Simulation summary

[RPBE + harmonic transition-state theory on rescaled rev-vdW-DF2 geometries and vibrations] inward diffusion of C at the Ir(111) surface, 1.7 C atoms/nm², from its most stable site on the surface to that up to 2.15 Å deep: log10 of the rate coefficient in 1/s at 200 °C = -5.4, log10 of the rate coefficient in 1/s at 300 °C = -2.2, log10 of the rate coefficient in 1/s at 400 °C = 0.1
[transition-state theory on r²SCAN+rVV10] hydrogenated amorphous silicon carbonitride (SiCN:H) with 39% H (modelled as Si36N22C28H54), reaction Si-H + H2O → Si-OH + H2 of one molecule with one Si-H bond, at one 1.49 Å bond picked for a low transition state, with the attacked Si bonded to 1 H, 2 N and 1 C, and the leaving H to 1 Si (remark: not checked against measurements; the glass is a bond-switching model; other bonds change too; may be several orders of magnitude too high; rough, as the saddle's unstable mode wasn't resolved; no tunnelling or back reaction): base-10 logarithm of the unimolecular rate constant in s⁻¹ for reaction of the pre-reactive complex at 25 °C = -13.5, log₁₀ of the pseudo-first-order rate constant per bond in s⁻¹, in equilibrium with gas at 1 bar and 25 °C = -13.5
[rev-vdW-DF2 + harmonic transition-state theory] outward N diffusion at Rh(111), N coverage 1.8 nm⁻², lowest-energy subsurface site (depth ≤ 2.15 Å) → lowest-energy adsorption site: log10 of the rate coefficient in 1/s at 200 °C = 12.0, log10 of the rate coefficient in 1/s at 300 °C = 12.2, log10 of the rate coefficient in 1/s at 400 °C = 12.3